First-principles data

When interstitial H near the a-HfO2/a-InGaZnO4 interface (on the a-InGaZnO4 side, 5.4 Å from interface 2, bonds to O: 1 at charge +1, 1 at charge -1) is calculated with HISS (remark: one site in one model; the H stays a proton, with its electrons on the stack's own atoms; its depth differs with its charge; the same calculation in HSE06 missed its lab check), the Hubbard U of the defect level, U_eff, with q = 0 as the middle charge state is -1.36 eV. We ran RPBE//rev-vdW-DF2 on the reaction Me-amd* → CH3CNCH3* + CH3N* on Ni/Si-terminated NiSi(111) (Me-amd: N,N'-dimethylacetamidinate) (remark: not checked against measurements) and found that its reaction energy relative to isolated adsorbed species, without coadsorbate interactions is -0.49 eV.